HSE06@PBE predicts that ordered Hg₀.₅Zn₀.₅S (P3m1) (under uniaxial strain of +3% in the [112̄0] direction) has a theoretical lowest direct bandgap of 1.401 eV.

DFT-PBEsol gives WNi (P4/mmm) (-3.6% equibiaxial strain in (001)) a volume of 12.6 A^3/atom.

DFT-r2SCAN gives ordered In₀.₇₅Ga₀.₂₅S (Cmmm) (using the In₃GaSe₄ cell parameters) a mean density of states in a window of roughly ±0.2 eV centred on E_F of 0.267 states/eV per atom.

DFT-PBE predicts that Ti3VC2N2 (R-3m) (-0.8% uniaxial strain along [0001]) has a theoretical band-gap energy of 0.00 eV.